Computed values

Formula; System; Theory; Remark; Result
bulk ZnO (P63mc) in which manganese occupies 2.78% of the zinc positions (impurity density 1.2×10²¹ cm⁻³); non-SOC calculation, ordered array of neutral impurities, host at its undoped r2SCAN lattice constants; LAK on r2SCAN geometries; not checked against measurements; "calculated Ē_IB,maj − E_VBM of the lowest in-gap impurity band 0.11 eV; calculated lower edge of the lowest majority-spin in-gap impurity band relative to the VBM 0.07 eV; calculated maximum energy of the lowest majority-spin defect band in the gap above the valence band edge 0.15 eV; electron filling of the lowest-lying majority-spin impurity band within the bandgap 100 %; share on Mn of the lowest majority-spin impurity band in the gap 66 %; share on Mn's neighbours of the lowest majority-spin impurity band in the gap 16 %"
substitutionally doped 2H-MoTe2 (P63/mmc, F on Te, site fraction 6.25%, N_F = 1.6×10²¹ cm⁻³); bulk layered crystal, periodic neutral dopants, undoped r2SCAN+rVV10 lattice, site symmetry 3m, no SOC; HSE06 on r2SCAN+rVV10 geometries; "not checked against measurements; another form is close in energy, and other methods may prefer it"; "calculated Ē_IB,maj − E_VBM of the lowest in-gap impurity band 0.39 eV; calculated lower edge of the lowest majority-spin in-gap impurity band relative to the VBM 0.01 eV; calculated maximum energy of the lowest majority-spin defect band in the gap above the valence band edge 1.07 eV; electron filling of the lowest-lying majority-spin impurity band within the bandgap 78 %; share on F of the lowest majority-spin impurity band in the gap 1 %; share on F's neighbours of the lowest majority-spin impurity band in the gap 67 %"